Within DFT-PBEsol, an ultrathin sheet of GaInSSe (remark: doubtful) is found to have an electron affinity χ of 4.0 eV.